N-melilite (Y2Si3N4O3) was studied in LAK (remark: doubtful: it includes the strain energy of another functional's geometry), where its formation energy equals -2.36 eV per atom.

Within GGA-PBE, BaPbS2 [P21/c] is found to have a formation energy of -1.34 eV per atom.